DFT results

We ran DFT-PBE on hexagonal Nb<sub>2</sub>Co<sub>3</sub>Ga in P6<sub>3</sub>/mmc, No. 194 and found that its total magnetic moment per atom is 0.00 Bohr magnetons per atom.
As measured, Fe (bct, I4/mmm) has a saturation moment per atom of 2.2 μB (40 K, 0.8 nm film on MgO(001), Au capped, polarised neutron reflection). When tetragonal elemental iron in I4/mmm, No. 139 (ε<sub>biax</sub> = -3.6% in the (110) plane) is calculated with DFT-r2SCAN, the total magnetic moment per atom is 0.00 Bohr magnetons per atom.
When tetragonal Fe<sub>7</sub>Co<sub>4</sub>Pd<sub>3</sub> in P4/mmm, No. 123 (with the lattice vectors of Fe<sub>7</sub>Co<sub>4</sub>Ni<sub>3</sub>) is calculated with DFT-r2SCAN, the total magnetic moment per atom is 2.08 Bohr magnetons per atom.
We ran DFT-PBE on trigonal Cr<sub>2</sub>MoO<sub>9</sub> in P-3m1, No. 164 and found that its total magnetic moment per atom is 0.04 Bohr magnetons per atom.